Computed values

At the DFT (PBEsol) level, monoclinic ordered Sn0.75Ge0.25O2 (No. 12) ((001) biaxial strain, ε = +3%) shows a hole effective mass (harmonic mean over directions) of 2.677 m₀ and a mean in-plane normal stress in the tension-positive convention of 7.845 GPa.
According to DFT (PBEsol), tetragonal ordered Ba0.5Sr0.5TiO3 (No. 107) (under uniaxial strain of +4.5% in the [100] direction) has a hole effective mass (harmonic mean over directions) of 1.177 m₀, a strain energy per atom of 19.77 meV per atom and a uniaxial stress (+ tensile, − compressive) of 11.61 GPa.
According to DFT (PBE), Dion–Jacobson layered perovskite CsLaNb2O7 (+2% strain along the [100] axis, no transverse cell relaxation) (remark: doubtful) has a hole effective mass (harmonic mean over directions) of 1.637 m₀.
According to WC, trigonal magnesium cadmium zinc oxide MgCdZnO3 (No. 156) (under uniaxial strain of +0.75% in the [1-100] direction) (remark: doubtful) has a hole effective mass (harmonic mean over directions) of 1.095 m₀.
At the PBE+D3(BJ) level, trigonal SnSSe (No. 156) (under uniaxial strain of +1.2% in the [1-100] direction) (remark: doubtful) shows a hole effective mass (harmonic mean over directions) of 0.691 m₀.
At the WC level, monoclinic ordered Na0.5Li0.5IrO2 (No. 10) (remark: doubtful) shows a hole effective mass (harmonic mean over directions) of 2.300 m₀.
According to BLYP, orthorhombic barium yttrium tantalum fluoride Ba2YTaF12 (No. 21) (remark: doubtful) has a hole effective mass (harmonic mean over directions) of 6.155 m₀.
According to PBE+rVV10L, orthorhombic ordered Ba0.5Sr0.5HfO3 (No. 25) ((100) biaxial strain, ε = +2%) (remark: doubtful) has a hole effective mass (harmonic mean over directions) of 1.440 m₀.
According to PW91, rhombohedral AsAlO3 (No. 160) (at p = 4.5 GPa) has a hole effective mass (harmonic mean over directions) of 1.415 m₀.
According to optB88-vdW, orthorhombic ordered SnZr0.5Hf0.5O3 (No. 25) (at the lattice parameters of Ge2ZrHfO6) (remark: doubtful) has a hole effective mass (harmonic mean over directions) of 0.504 m₀.
At the DFT (PBE) level, monoclinic ordered Ge0.5Si2.5N4 (No. 6) ((001) biaxial strain, ε = -0.75%) shows a hole effective mass (harmonic mean over directions) of 1.127 m₀, a strain energy per atom of 1.697 meV per atom and a mean in-plane normal stress in the tension-positive convention of -3.280 GPa.
At the DFT (PBEsol) level, rhombohedral ordered Y3Sc0.5Ga0.5N4 (No. 166) (remark: doubtful: the gap is so narrow that the bands may be inverted) shows a hole effective mass (harmonic mean over directions) of 0.477 m₀.